Ca3Ge4In2 (space group C2/m); r²SCAN; bulk modulus: 51 GPa
InPt4Sc3 (space group R-3m); r²SCAN; mean Bader basin volume (Sc): 9.9 Å³; mean Bader basin volume (Pt): 23.8 Å³; mean Bader basin volume (In): 16.7 Å³
AsPrS (space group Pnma); r²SCAN; volume: 23.3 Å³ per atom
Br3ClU (space group C2/m); r2SCAN+rVV10; band centre from the valence band top (filled shells, Cl 3p): -3.46 eV
LiRbS (space group P4/nmm); r²SCAN; mean Bader charge (Rb): 0.76 e; mean Bader charge (Li): 0.88 e; mean Bader charge (S): -1.65 e
BiF6LiZn (space group P-31c); r²SCAN; field gradient Vzz (Li): -0.024 ×10²¹ V/m²; field gradient's asymmetry (Li): 0.00; quadrupole coupling size (Li): 0.024 MHz; highest NQR line (Li): 0.012 MHz; field gradient Vzz (Bi): -5.68 ×10²¹ V/m²; field gradient's asymmetry (Bi): 0.00
BaCuSi2 (space group Pmmn); r²SCAN; interband ε2 (0.5 eV): 10; interband ε2 (0.75 eV): 8.4; interband ε2 (1 eV): 11; interband ε2 (1.25 eV): 14; interband ε2 (1.5 eV): 12; interband ε2 (2 eV): 12
AuNPtSr2 (space group P4/mmm); HSE06; theoretical band gap: 0.00 eV